Crystal; Space group; Theory; Remark; Formation energy [eV/atom]
TaNbCo4Al2; P4/mmm; TPSS; -; -0.48
μ-W6Fe7; -; PBEsol; doubtful; -0.08
HfSn2; P6422; r2SCAN; -; -0.26
Ge1 Hf3 Si2 V3; P-62m; LDA; -; -0.62
As3 Cs1 Mg1 Zn3; Pmm2; r2SCAN; -; -0.52
BaSb3; P21/c; r2SCAN; -; -0.60
Hg7 S5 Se1 Te1; R3m; PBEsol; -; -0.15
Ir3 Re2 Zn1; P4/mmm; MACE-MPA-0 (machine-learned potential); -; -0.22